Computed values

Compound; Symmetry; Case; Theory; Summed spin population Σρ(N) [electrons]; Summed spin population Σρ(Re) [electrons]; Summed spin population Σρ(Si) [electrons]
β-Si3N4; P63/m; Re on Si's site, charge +1, spin 1, about Cs symmetry; r²SCAN on HSE06 geometries; 0.58; 1.30; 0.12